Computed values

[rev-vdW-DF2] Pd4BiAs3(100) surface (Imm2), 9.7 Å slab: work function Φ = 4.87 eV
[HSE06] Sc6ZrS8 (Fm-3m), neutral missing S atom (5-fold site), simulation box of 30 atoms: DOS within ~0.4 eV of E_F = 0.383 states/eV per atom
[r2SCAN+rVV10] Zr8GaCo3 (P422): average volume per atom = 18.6 A^3/atom
[AM05] Rh3CoNi12 (P4/mmm) (remark: doubtful: it includes the strain energy of another functional's geometry): ΔH_f = 0.05 eV/atom
[r²SCAN] ScHfIrRh (F-43m), Ag at the Rh position, site fraction 1/8: unit-cell parameter a = 6.492 Å, mean distance between the dopant and its 8 nearest neighbours = 2.848 Å, per-atom volume change ΔV/V_0 = 0.834 %
[PET-OMAD-S+D3(BJ) (machine-learned potential)] tin disulfide (R-3m), freestanding sheet, 2 monolayers: cleaving energy = 0.52 J/m^2
[MS-PBEl] HfPtS3Se (Pm), sheet, 1 layer: calculated minimum vertical band gap = 1.526 eV
[HISS] HfSnGe2O8(010) surface (Imm2), 9.9 Å slab: ionization potential = 9.00 eV
[rVV10] LiInI4O12 (P-1), freestanding sheet, 2 monolayers: electron affinity = 4.07 eV
[HSE06] BaMgAgGa (R3m): DOS within ~0.4 eV of E_F = 0.518 states/eV per atom
[r2SCAN+D3(BJ)-ATM] Ba5Bi3 (P63/mcm), La substituting for Ba (14-fold site), 1 in 20: substitution energy E_sub = 0.78 eV
[rVV10] titanium ditelluride (P63mc), neutral missing Te atom (site 2 of 2), simulation box of 24 atoms: DOS within ~0.4 eV of E_F = 0.768 states/eV per atom
[MACE-MPA-0 (machine-learned potential)] KBiSe2(11-20) surface (R3m), 6.3 Å slab: E_surf = 0.41 J/m^2
[r²SCAN] Ti2NbZn3 (P4/mmm): unit-cell parameter a = 2.836 Å, lattice parameter c = 11.49 Å
[HSE06] Pt2SSe2Te (P21), freestanding sheet, 3 monolayers (remark: doubtful): electron affinity = 4.76 eV
[rev-vdW-DF2] MoVSe3Te (P3m1), Bi at the vanadium position, site fraction 1/4: unit-cell parameter a = 3.472 Å, lattice parameter c = 12.98 Å, mean distance between the dopant and its 6 nearest neighbours = 2.800 Å, per-atom volume change ΔV/V_0 = 5.795 %
[HISS] Ge2HfTiO6(11-20) surface (R3m), 5.6 Å slab: ionization potential = 6.99 eV
[r²SCAN] AuAg4Ga (Amm2), neutral Au-on-Ga antisite, 36-atom cell: DOS within ~0.4 eV of E_F = 0.258 states/eV per atom
[r²SCAN] barium hafnium sulfide (Cmmm), Bi at the Hf position, site fraction 1/6: M_tot per cell = 1 Bohr magnetons, maximum local spin moment = 0.156 Bohr magnetons
[HSE06] HfV2P (Cmcm) (remark: doubtful: it includes the strain energy of another functional's geometry): ΔH_f = -0.95 eV/atom
[HSE06] Cu2FeAlO4(10-10) surface (P-3m1), 7.3 Å slab: total magnetic moment per atom = 0.62 μB/atom
[HSE06+BSE] Li2CaBr4 (C2/m): binding energy of the lowest Q = 0 exciton = 0.754 eV, energy of the lowest optically active exciton = 5.208 eV, real part of the complex refractive index at 589 nm with excitonic effects = 1.905
[r²SCAN] Ca3Ag2Al7 (R-3m), neutral missing Ca atom (20-fold site), supercell size: 48 atoms, reference: pure elements: formation energy E_f = 2.96 eV
[BEEF-vdW] Sn4BiAs2 (C2/m): DOS within ~0.4 eV of E_F = 0.396 states/eV per atom